Calculated properties

| Compound | Symmetry | Method | Remark | E_mix (ref. In2Al3P5 and In2Al3As5, both Imm2) [meV per atom] |
|---|---|---|---|---|
| orthorhombic Al3As3In2P2 | Imm2 | PBE+D3 | doubtful: it includes the strain energy of another functional's geometry | 2.670 |